DFT results

* Cr3Ta2Ge [R-3m]: r²SCAN DOS(EF) (with SOC) 0.31 per eV per atom
* CdCaCl4 [P2/m]: r2SCAN+rVV10 effective hole mass for density of states calculations 7.9 m₀, effective density of states for holes at T = 300 K 5.6e+20 cm⁻³, ΔE(VB1–VB2) 0.00 eV